{"formula": "a-SiO₂ (4.1 OH/nm²)", "case": "band of the Si-O stretch of OH bonded to Si (mixed with the bend of OH bonded to Si; motion of the slab's own bonds; the higher in wavenumber of 2 such; one mode per cell) at the reacting site before the step O-H* + O-Hf(NEtMe)3* → (O)2Hf(NEtMe)2* + HNEtMe (earlier: Hf(NEtMe)4 binds at O-H and loses NEtMe as HNEtMe), 1.5 nm² cell", "xc": "r²SCAN+rVV10", "remark": "one small patch, and a learned potential made the glass", "mean internuclear distance r of the bonds taking part in the stretch [Å]": 1.602, "Cartesian spring constant between the bonded atoms along the internuclear axis [eV/Å²]": 29.9, "share of the assigned vibration in the band [%]": 47}
{"formula": "amorphous Si₃N₄ with 4.3 NH₂/nm² and 4.3 NH/nm²", "case": "band of the antisymmetric N-H stretch of NH2 bonded to Si (the lower in wavenumber of 2 such; one mode per cell) at the reacting site before the step N-H* + HfCl4 → N-HfCl3* + HCl, 1.2 nm² cell", "xc": "rev-vdW-DF2", "remark": "one small patch, and a learned potential made the glass", "mean internuclear distance r of the bonds taking part in the stretch [Å]": 1.024}